First-principles data

Compound; System; Functional; Remark; Average bond length for the stretching mode [Å]; Longitudinal Cartesian force constant between the bonded atoms [eV/Å²]; Assigned motion's contribution to the vibrational band [%]
OH-terminated α-cristobalite SiO2(101) with 4.9 single Si-OH groups per nm²; "band of the C-C stretch of CH2 bonded to two C (mixed with the skeletal bend at CH2 bonded to two C; C-C stretch of CH2 bonded to C and N; one mode per cell) at the reacting site after the step O-H* + SiMe3(NC4H8) → O-SiMe2(NC4H8)* + CH4, cell covering 1.6 square nanometres"; r2SCAN+rVV10; the product may have lower forms; 1.546; 15.1; 29